First-principles data

Formula; Symmetry; Functional; Result
HfZr2MoN4; I4/mmm; PBEsol; density of states within about 0.2 eV of the Fermi energy 0.533 states/eV per atom
trigonal Sn₃S₄Se₂; P3m1, trigonal; rVV10; "directionally averaged hole effective mass (harmonic mean) 0.790 mₑ; Voigt–Reuss–Hill shear modulus 19.28 GPa; E_VRH 49.04 GPa; C11 106.2 GPa; C12 31.60 GPa"